Formula	Space group	Theory	Mean net atomic charge of Ag from Bader analysis [e]	Mean net atomic charge of Ge from Bader analysis [e]	Mean net atomic charge of S from Bader analysis [e]
Ag10Ge3S11	P-1	r²SCAN	0.42	1.41	-0.77